the gas-phase reaction AlMe3(OH2) → AlMe3 + H2O
functional: CCSD(T)//PBE0-D3(BJ)
enthalpy of bond dissociation at 298 K: 65.3 kJ mol⁻¹

gas-phase reaction Ga(OtBu)3 → Ga(OtBu)2 + OtBu
functional: CCSD(T)//PBE0-D3(BJ)
remark: not checked against measurements
enthalpy of bond dissociation at 298 K: 399.6 kJ mol⁻¹

the gas-phase reaction Sr(acnac)2 → Sr(acnac) + acnac, acnac: 4-methylamino-3-penten-2-onato
functional: r2SCAN-D4//PBE0-D3(BJ)
remark: not checked against measurements
enthalpy of bond dissociation at 298 K: 421.8 kJ mol⁻¹

gas-phase reaction Te(NHtBu)2 → Te(NHtBu) + NHtBu
functional: ωB97M-V//PBE0-D3(BJ)
remark: not checked against measurements
enthalpy of bond dissociation at 298 K: 205.6 kJ mol⁻¹
ΔG_rxn at 298 K and 1 bar: 142 kJ mol⁻¹
ΔG_rxn at 500 K and 1 bar: 98 kJ mol⁻¹
ΔG_rxn at 700 K and 1 bar: 53 kJ mol⁻¹

gas-phase reaction Ge(NEt2)2 → Ge(NEt2) + NEt2
functional: r2SCAN-D4//PBE0-D3(BJ)
remark: not checked against measurements
enthalpy of bond dissociation at 298 K: 254.8 kJ mol⁻¹

gas-phase reaction Ti(NMe2)3(NSi2H6) → Ti(NMe2)3 + NSi2H6, NSi2H6: disilylamido
functional: ωB97M(2)//PBE0-D3(BJ)
remark: not checked against measurements
enthalpy of bond dissociation at 298 K: 442.4 kJ mol⁻¹

the gas-phase reaction ScCl3 → ScCl2 + Cl
functional: ωB97M(2)//PBE0-D3(BJ)
remark: not checked against measurements
enthalpy of bond dissociation at 298 K: 494.6 kJ mol⁻¹

the gas-phase reaction GeMe(OH)3 → Ge(OH)3 + Me
functional: r2SCAN-D4//PBE0-D3(BJ)
enthalpy of bond dissociation at 298 K: 312.0 kJ mol⁻¹

gas-phase reaction Sn(NH2)3(NMe2) → Sn(NH2)3 + NMe2
functional: CCSD(T)//PBE0-D3(BJ)
remark: not checked against measurements
enthalpy of bond dissociation at 298 K: 256.5 kJ mol⁻¹

gas-phase reaction Ba(NMe2)2 → Ba(NMe2) + NMe2
functional: ωB97M(2)//PBE0-D3(BJ)
remark: not checked against measurements
enthalpy of bond dissociation at 298 K: 252.1 kJ mol⁻¹

gas-phase reaction Re(CO)5 → Re(CO)4 + CO
functional: r2SCAN-D4//PBE0-D3(BJ)
remark: not checked against measurements
enthalpy of bond dissociation at 298 K: 221.6 kJ mol⁻¹

the gas-phase reaction Fe(C6H6)(cod) → Fe(cod) + C6H6, cod: 1,5-cyclooctadiene
functional: r2SCAN-D4//PBE0-D3(BJ)
remark: not checked against measurements; a ground state's spin is unsure
enthalpy of bond dissociation at 298 K: 199.5 kJ mol⁻¹

gas-phase reaction Nb(NtBu)Et3 → Nb(NtBu)Et2 + Et
functional: ωB97M(2)//PBE0-D3(BJ)
remark: not checked against measurements
enthalpy of bond dissociation at 298 K: 274.1 kJ mol⁻¹

gas-phase reaction AlBr → Al + Br
functional: ωB97M(2)//PBE0-D3(BJ)
remark: not checked against measurements
enthalpy of bond dissociation at 298 K: 442.3 kJ mol⁻¹

gas-phase reaction Si(NMe2)3(OEt) → Si(NMe2)3 + OEt
functional: ωB97M-V//PBE0-D3(BJ)
remark: not checked against measurements
enthalpy of bond dissociation at 298 K: 511.1 kJ mol⁻¹
ΔG_rxn at 298 K and 1 bar: 446 kJ mol⁻¹
ΔG_rxn at 500 K and 1 bar: 402 kJ mol⁻¹
ΔG_rxn at 700 K and 1 bar: 358 kJ mol⁻¹

gas-phase reaction Ti(hmds)(OMe)3 → Ti(OMe)3 + hmds, hmds: bis(trimethylsilyl)amido
functional: CCSD(T)//PBE0-D3(BJ)
remark: not checked against measurements
enthalpy of bond dissociation at 298 K: 392.1 kJ mol⁻¹